{"formula": "PbCdTe2", "sg": "R-3m, rhombohedral", "case": "(11-20) surface plane, 6.6 Å thin film", "xc": "PBEsol", "ionization energy [eV]": 4.6}
{"formula": "wurtzite GaN", "sg": "P63mc", "case": "(10-10) surface, 5.5 Å film", "xc": "PBE", "ionization energy [eV]": 5.7, "experimental value": "GaN (P63mc): ionisation energy = 7.5 eV (p-type; sum of electron affinity and band gap)"}
{"formula": "CdZnCl2Br2", "sg": "Cm, monoclinic", "case": "two-dimensional structure, 2-layer", "xc": "PBE+rVV10L", "ionization energy [eV]": 7.2}
{"formula": "MgZn4S5", "case": "slab model of the (11-20) surface, ca. 8 Å thick, in the ordered crystal's own setting, outermost S sites occupied by O", "xc": "PBE", "ionization energy [eV]": 5.5}
{"formula": "germanium-III", "case": "(001) surface plane, H-terminated 8.9 Å slab", "xc": "PBE+rVV10L", "ionization energy [eV]": 5.1}
{"formula": "alpha-tin monosulfide", "case": "(010) surface plane, 6.0 Å thin film", "xc": "revPBE", "ionization energy [eV]": 5.0, "experimental value": "SnS (Pnma): ionisation energy = 4.71 eV (single crystal, 300 K, XPS)"}
{"formula": "A-type lutetium oxide", "case": "(10-11) surface plane, 8.1 Å thin film", "xc": "HSEsol", "ionization energy [eV]": 6.7}
{"formula": "Bi3Sb3Se4Te5", "case": "two-dimensional structure", "xc": "HSE06", "remark": "doubtful", "ionization energy [eV]": 5.3}
{"formula": "SiGe", "sg": "P3m1, trigonal", "case": "(11-20) surface plane, H-terminated 4.0 Å slab", "xc": "LDA", "ionization energy [eV]": 5.1}
{"formula": "HfZrS2Se2", "sg": "Cm, monoclinic", "case": "two-dimensional structure, 2-layer", "xc": "PBE+D3(BJ)", "ionization energy [eV]": 5.7}
{"formula": "Bi2NbVO8", "sg": "I-4m2, tetragonal", "case": "(100) surface plane, 11.1 Å thin film", "xc": "r²SCAN", "ionization energy [eV]": 7.5}
{"formula": "SnGe", "sg": "P63mc, hexagonal", "case": "(10-10) surface plane, H-terminated 3.7 Å slab", "xc": "PBEsol", "ionization energy [eV]": 4.8}